SnMe(NMe2)3 adsorbed on α-cristobalite SiO2(101) with 4.9 single silanols per nm², associative (non-dissociative) adsorption at 0.61 nm⁻² by ωB97M-V//r2SCAN+rVV10 (remark: the same calculation in r2SCAN+rVV10 missed its lab check) → adsorption energy (negative if bound) -1.31 eV